First-principles data

1. α-PbBiVO5, under uniaxial strain of -1% in the [001] direction: HSE06 computed band gap 3.94 eV
2. LaRh2P2 (space group I4/mmm): HSE06 average volume per atom 17.4 Å³/atom